When AgAl3As2Se2 (P-4m2) (light: 520, lifetime: 1, gap: HSE06, bands: semilocal) is calculated with AMSET (on r2SCAN's bands), the μn in the cell is 577.9 cm²/(V s) and the hole mobility in the cell is 30.4 cm²/(V s).
We ran AMSET (on r2SCAN's bands) on Cu2MgSnS4 (I-42m) (light: sun, lifetime: 1, gap: HSE06, bands: semilocal) and found that its μn in the cell is 516.9 cm²/(V s) and its hole mobility in the cell is 41.5 cm²/(V s).